Simulation summary

Compound; Case; Method; Remark; Result
β-Si3N4(0001) surface bearing 6.0 OH and 6.0 NH per nm², with adsorbed NH3; molecular adsorption, coverage 0.67 nm⁻²; RPA@PBEsol//r2SCAN+rVV10; "not checked against measurements; the surface is metastable, as it has a lower form"; adsorption energy (negative if bound) -0.52 eV
SiMe4 adsorbed on bare C54-TiSi2(001); coverage 0.64 per nm², intact; r2SCAN+rVV10; "not checked against measurements; the thin slab distorts; the surface is metastable, as it has a lower form"; adsorption energy (negative if bound) -0.71 eV
atomic F adsorbed on bare diamond(100), with symmetric dimers (2×1); coverage of 0.99 × 10¹⁴ cm⁻²; HSE06-D3//r2SCAN+rVV10; the same calculation in r2SCAN+rVV10 missed its lab check; "adsorption energy (negative if bound) -4.38 eV; Ead referenced to 0.5 F2 -3.61 eV"
BH3 adsorption complex on OH-covered amorphous Al2O3, with 7.2 OH groups/nm²; molecular adsorption, coverage 0.90 nm⁻²; HSE06-D3//r2SCAN+rVV10; "not checked against measurements; one small patch, and a learned potential made the glass; counts from the monomer, though the vapour can be largely dimers; the surface is metastable, as it has a lower form; a bond of the surface opens"; adsorption energy (negative if bound) -1.75 eV
W(CO)6 over hydroxylated h-La2O3(0001) (hexagonal, 10.0 OH per nm²); molecular adsorption, coverage 0.83 nm⁻²; r2SCAN+rVV10; "not checked against measurements; one of several forms of this termination; the surface is metastable, as it has a lower form; a bond of the surface opens"; adsorption energy (negative if bound) -1.50 eV
HfCl4 on GaN(0001) carrying F at a 3:4 ratio to the top Ga atoms; molecular adsorption, coverage 0.95 nm⁻²; rev-vdW-DF2//r2SCAN+rVV10; "not checked against measurements; the slab has an unscreened polarization field; a bond of the surface opens"; adsorption energy (negative if bound) -2.46 eV
tBuNH2 adsorbed on Ir(111), with a quarter layer of O in fcc hollows (2×2); molecular adsorption, coverage 0.98 nm⁻²; vdW-DF2; not checked against measurements; adsorption energy (negative if bound) -1.25 eV
HCHO on freestanding 1L-MoS2; molecular adsorption, coverage 0.72 nm⁻²; rev-vdW-DF2//r2SCAN+rVV10; not checked against measurements; adsorption energy (negative if bound) -0.17 eV
PH3 adsorbed on bare Mo(110); coverage 0.89 per nm², intact; rev-vdW-DF2; "the same calculation in r2SCAN+rVV10 missed its lab check; at best metastable, as a reacted form is lower in r2SCAN+rVV10"; adsorption energy (negative if bound) -0.45 eV
tBuOH adsorbed on fluorinated monoclinic HfO2(-111), with 18.3 F per nm²; molecular adsorption, coverage 0.76 nm⁻²; HSE06-D3//r2SCAN+rVV10; "not checked against measurements; the surface is metastable, as it has a lower form; a bond of the surface opens"; adsorption energy (negative if bound) -1.44 eV
EtOH adsorbed on bare AlN(10-10); molecular adsorption, coverage 1.08 nm⁻²; HSE06-D3//r2SCAN+rVV10; "not checked against measurements; at best metastable, as a reacted form is lower in r2SCAN+rVV10"; adsorption energy (negative if bound) -1.76 eV
O2 adsorbed on Ru(0001) precovered with 1.3 dmpd per nm²; 1.59 nm² cell, dmpd: 2,4-dimethylpentadienyl; RPBE//rev-vdW-DF2; "the same calculation in rev-vdW-DF2 missed its lab check on clean surfaces; an adsorbed state may be short-lived; only a state on top of the layer, and a chemisorbed one may have been missed"; adsorption energy E_ads (negative = bound) -0.04 eV
adsorbed C2H4 on alpha-quartz SiO2(0001), 9.7 geminal SiOH/nm²; molecular adsorption, coverage 0.70 nm⁻²; rev-vdW-DF2//r2SCAN+rVV10; the same calculation in r2SCAN+rVV10 missed its lab check; adsorption energy (negative if bound) -0.19 eV
CH3 adsorbed on bare Ge(100), with buckled dimers (p(2×2)); coverage 0.78 per nm², intact; ωB97M-V//r2SCAN+rVV10; the same calculation in r2SCAN+rVV10 missed its lab check; adsorption energy (negative if bound) -2.61 eV
Cu(dmap)2 adsorbed on Al-terminated θ-CuAl2(001) precovered with 1.6 dmap per nm²; 1.83 nm² cell, dmap: 1-dimethylamino-2-propoxide; RPBE//rev-vdW-DF2; "the same calculation in rev-vdW-DF2 missed its lab check on clean surfaces; the layer rearranges into a higher form than its reference, and a lower one may exist"; "adsorption energy E_ads (negative = bound) -1.03 eV; change in adsorbate binding energy from the clean surface (positive = weakened, negative = strengthened) 1.65 eV"
AlH2Cl* on Cu(111); -; r2SCAN+rVV10//rev-vdW-DF2; the same calculation in rev-vdW-DF2 missed its lab check; "adsorption energy E_ads (negative = bound) -2.11 eV; E_f [reference phases: Al(s), HCl(g), H2(g)] -2.21 eV"
hexafluoroacetylacetone (enol) adsorbed on bare β-Ga2O3(010); molecular adsorption, coverage 0.73 nm⁻²; rev-vdW-DF2//r2SCAN+rVV10; "not checked against measurements; the surface is metastable, as it has a lower form; at best metastable, as a reacted form is lower in r2SCAN+rVV10; a bond of the surface opens"; adsorption energy (negative if bound) -1.97 eV
Al(N(CH3)2)Br2 fragment on the aluminum-terminated Al3Ti(110) surface; -; RPBE//rev-vdW-DF2; the same calculation in rev-vdW-DF2 missed its lab check; "adsorption energy E_ads (negative = bound) -1.32 eV; formation energy with Al(s), HBr(g), CH4(g), NH3(g) and H2(g) as reference species -1.30 eV"
NO adsorbed on Ni(111); -; rev-vdW-DF2; this method missed its lab check; "adsorption energy E_ads (negative = bound) -2.66 eV; formation energy referenced to gas-phase NH3, H2O and H2 1.56 eV"
HBr adsorbed on OH-terminated 4H-SiC(0001), with one OH on each top Si atom; molecular adsorption, coverage 1.02 nm⁻²; r2SCAN+rVV10; "not checked against measurements; an idealized termination"; adsorption energy (negative if bound) -0.31 eV
NiCp2 adsorbed on bare Si(100), with buckled dimers (p(2×2)); molecular adsorption, coverage 0.85 nm⁻²; HSE06-D3//r2SCAN+rVV10; "the same calculation in r2SCAN+rVV10 missed its lab check; partly dissociated, with a bond stretched by over 18%"; adsorption energy (negative if bound) -2.41 eV
CH3CH(CH3)NHCCH adsorbed on Co/Si-terminated CoSi(100); -; RPBE//rev-vdW-DF2; the same calculation in rev-vdW-DF2 missed its lab check; "adsorption energy E_ads (negative = bound) -1.89 eV; formation energy referenced to gas-phase CH4, NH3 and H2 5.82 eV"
CF3COOH on O-precovered W(110) (half monolayer, threefold hollows, 2×1 periodicity); molecular adsorption, coverage 0.88 nm⁻²; vdW-DF2; not checked against measurements; adsorption energy (negative if bound) -0.61 eV
acetone adsorbed on bare RuO2(110); molecular adsorption, coverage 0.85 nm⁻²; vdW-DF2; the same calculation in r2SCAN+rVV10 missed its lab check; adsorption energy (negative if bound) -1.32 eV